DFT results

optB88-vdW//rev-vdW-DF2 predicts that adsorbed Ir(CH$_2$CHCH$_2$)(CO)$_3$ on Ir(111) (remark: the same calculation in rev-vdW-DF2 missed its lab check; a bond is so stretched that an adsorbate may be little more than its pieces; a ligand is bound by another atom than usual; some starts fell apart, so it may be short-lived) has a surface binding energy of the adsorbate, E$_b$ (negative if bound) of -3.78 eV and a formation energy (reference phases: Ir(s), CH$_4$(g), H$_2$O(g), H$_2$(g)) of 5.60 eV.
r2SCAN ΔSCF predicts that an O atom (of a hydroxyl; neighbours In at 2.20 Å (which has 6 O), In at 2.22 Å (6 O), In at 2.22 Å (6 O); H at 0.982 Å; 0.98 Å from the defect) at interstitial H (charge +1; as a hydroxyl; nearest metals Zn at 2.4 Å, Zn at 2.4 Å, In at 2.7 Å, In at 2.7 Å and In at 2.7 Å) in reduced-density amorphous InGaZnO$_4$ (ρ = 5.24 g cm⁻³) (remark: a learned potential made the glass; without the cell's charged background, about 0.2 eV higher per unit of positive charge) has an oxygen 1s core-level binding energy minus its mean value in the film without defects of 1.36 eV.
harmonic transition-state theory on RPBE//rev-vdW-DF2 predicts that the dissociation of adsorbed Mo(NH)Cl$_2$ into adsorbed MoNCl$_2$ and H on Mo/N-terminated β-Mo$_2$N(001) (remark: the barrier may be too low, as DFT didn't follow the whole path) has a log10(k$_f$/s⁻¹) at 200 °C of 4.4, a log10(k$_f$/s⁻¹) at 300 °C of 5.8, a log10(k$_f$/s⁻¹) at 400 °C of 6.8 and a log10 k$_b$ (s⁻¹ per site, unit coverages) at 300 °C of 3.6.
PBE0-D3(BJ)//ωB97X-D3(BJ) predicts that the gas-phase dissociative ionization e⁻ + Ta(NtBu)(NEt2)3 → Ta(NtBu)(NEt2)2 + NEt2⁺ (rearranged) + 2 e⁻ (remark: not checked against measurements) has a 0 K thermochemical limit for the reaction of 9.03 eV.
HSE06 on r2SCAN geometries gives an O atom (bonded to 2 In and 2 Zn; 3.71 Å from the defect) at interstitial H (charge -1; as a hydroxyl; nearest metals In at 2.3 Å, Zn at 2.4 Å, In at 2.5 Å, Zn at 2.5 Å and In at 2.7 Å) in amorphous In-Ga-Zn-O (In:Ga:Zn = 4:1:1) (remark: such values missed their lab check; a learned potential made the glass; it may ionize in a larger cell; metals trap two of the electrons, and in HSE06 such forms are almost never as stable as charge +1; the sign means little, as η is near 1) a ¹⁷O quadrupolar coupling constant C_Q of -1.73 MHz.
ωB97M-V/SMD//B3LYP-D4 with no outer waters and a literature proton hydration energy gives the ionization equilibrium C$_6$H$_6$O$_2$ ⇌ H⁺ + C$_6$H$_5$O$_2$⁻ (aqueous) (ligand, in any protonation state: catecholate) (remark: this method missed its lab check; the method's mean absolute error on like measurements is 3.0 log units) an acid dissociation exponent at 25 °C of 11.6 and a standard reaction Gibbs energy at 25 °C of 66.2 kJ/mol.
r2SCAN + defect scattering theory gives substitutional O (O_Pt) in the off-centre configuration in platinum monosilicide (PtSi) in Pnma, #62 (remark: not checked against measurements; the crystal distorts easily, so it may depend on the cell) a Tr(Δρ$_0$)/(3c) (c → 0) of 35.3 μΩ cm per at.%.
r²SCAN gives glide on (111) with slip vector 1/2[1-10] in carbon (C) in Fd-3m, #227 (cut between bilayers, i.e. shuffle set) (remark: not checked against measurements) an unstable stacking-fault energy, also relaxed sideways of 8866 mJ/m² and a u$_{max}$/u$_{slip}$ on the γ-line, relaxed both normal to the plane and sideways of 0.5.